DFT results

PBEsol run on scandium thallium phosphide Sc2TlP3 (P-6m2, #187), at p = 5 GPa (remark: doubtful) finished: DOS within ~0.2 eV of EF = 0.267 states/eV per atom
HSE06@PBE run on NaO3Cl (P21/m, #11) finished: calculated Eg = 6.76 eV
PBEsol run on InAlO3 (C2/m) finished: cell volume per atom = 10.9 Å³ per atom
PBE run on ordered W0.5Mo0.5Te2, ultrathin sheet finished: VBM depth below vacuum = 4.79 eV
PBE0@PBE run on ordered In0.75Ga0.25Se (P3m1, #156), ε_[0001] = +1%, uniaxial finished: calculated minimum vertical band gap = 1.709 eV
r2SCAN run on lithium strontium niobium oxide LiSrNb2O6 (Cmmm, #65) finished: enthalpy of formation = -2.95 eV atom⁻¹
r2SCAN+rVV10 run on CsFeS2 (Immm), +0.5% uniaxial strain along [010] (remark: doubtful) finished: average electron effective mass = 4.65 m₀
PBEsol run on Sn2HfSiO8 (Cmm2) finished: enthalpy of formation = -2.42 eV atom⁻¹
PBE run on niobium tungsten oxide NbWO5 (I4mm, #107), at p = 20 GPa finished: cell volume per atom = 13.8 Å³ per atom
LDA run on CuGeSb2S5 (P3m1, #156), +0.5% equibiaxial strain in (0001) finished: DOS within ~0.2 eV of EF = 0.446 states/eV per atom, elastic strain energy = 0.378 meV atom⁻¹, mean in-plane stress (negative in compression) = 0.590 GPa
MACE-MPA-0 (machine-learned potential) run on ordered W0.5Mo0.5 (Pmmm, #47), -3% equibiaxial strain in (100) finished: cell volume per atom = 15.3 Å³ per atom
PBEsol run on ordered Cd0.5Hg0.5S (P-4m2, #115) (remark: doubtful: the gap is so narrow that the bands may be inverted) finished: harmonic average of the effective mass of holes over crystal directions = 0.089 m₀
SevenNet-l3i5 (machine-learned potential) run on iridium oxide (IrO2) (Pa-3, #205) finished: B0 = 291 GPa
PBE run on wurtzite GaAs (P63mc) finished: calculated Eg = 0.17 eV [lab value: GaAs (phase not stated): band gap = 1.42 eV (298 K, direct, high purity)]
rev-vdW-DF2 run on TiTa intermetallic (R-3m, #166) finished: enthalpy of formation = 0.15 eV atom⁻¹
SCAN run on ordered Hf0.6Zr0.4N (R-3m, #166) finished: enthalpy of formation = -1.99 eV atom⁻¹
SCAN run on silver cobalt oxide (AgCoO2) (P4/mmm, #123), at p = 8 GPa (remark: not the ground state) finished: DOS within ~0.2 eV of EF = 0.361 states/eV per atom, mean magnitude of the group velocity on the Fermi surface = 5.609 10⁵ m/s, spin polarisation in the vicinity of the Fermi level = -21.29 %, largest atomic spin magnetic moment = 2.661 Bohr magnetons
PBE run on rhodium lead germanide Rh6PbGe (P-6m2, #187), +2.4% equibiaxial strain in (0001) finished: DOS within ~0.2 eV of EF = 0.918 states/eV per atom, elastic strain energy = 15.20 meV atom⁻¹, mean in-plane stress (negative in compression) = 6.155 GPa
PBEsol run on lanthanum aluminum nickel oxide La2AlNiO6 (P4/mmm, #123), -0.5% equibiaxial strain in (001) finished: cell volume per atom = 10.8 Å³ per atom
PBE run on Ti3MoSi3Ge (Pm, #6) finished: DOS within ~0.2 eV of EF = 0.633 states/eV per atom
PBEsol run on Ir2NiSi6 (I4/mmm) finished: calculated Eg = 0.00 eV
LAK run on actinium germanide Ac3Ge (P63/mmc, #194) (remark: doubtful) finished: DOS within ~0.2 eV of EF = 0.901 states/eV per atom
PBE run on strontium titanium ruthenium oxide Sr2TiRuO6 (P4/mmm, #123), [100], [001] shear strain component = +3% finished: mean nearest-neighbor separation = 2.116 Å, distance from strontium to the closest atom in its first coordination shell = 2.735 Å, longest Sr–neighbour distance in the first coordination sphere = 2.875 Å
PBE run on titanium germanide TiGe (P63mc, #186), constrained to the SnGe lattice finished: mean nearest-neighbor separation = 2.673 Å, mean distance d_avg of the 4 nearest atoms from the Ti site = 2.690 Å
TPSS run on zirconium niobium nitride ZrNb5N6 (Cmmm, #65), at p = 6 GPa finished: DOS within ~0.4 eV of EF = 0.431 states/eV per atom
PBE+U run on lithium manganese titanium oxide Li2MnTi3O8 (R-3m, #166) finished: largest atomic spin magnetic moment = 4.550 Bohr magnetons
r2SCAN run on indium gallium oxide InGaO3 (C2/m, #12) (remark: doubtful) finished: harmonic average of the effective mass of holes over crystal directions = 1.719 m₀
PBEsol run on HfZr3S8 (P4/mmm), at 5 GPa finished: cell volume per atom = 18.9 Å³ per atom
PBE run on zirconium molybdenum iron germanide ZrMo3Fe3Ge6 (Cmm2, #35), [010], [100] shear strain component = +2.4% (remark: not the ground state) finished: magnetization M = 0.54 μB per atom
PBEsol run on rubidium silver yttrium chloride Rb2AgYCl6 (Fm-3m, #225) finished: cell volume per atom = 28.9 Å³ per atom
Tersoff (force field) run on GeSi7 (Pm) finished: frequency of the lowest Γ-point optical mode (negative values denote imaginary frequencies) = 136.6 cm^-1
PBE run on Hf4ZrC4O (R3m, #160), +1.6% strain along [1-100], no Poisson relaxation finished: mean nearest-neighbor separation = 2.288 Å, distance from hafnium to the closest atom in its first coordination shell = 2.235 Å, longest Hf–neighbour distance in the first coordination sphere = 2.417 Å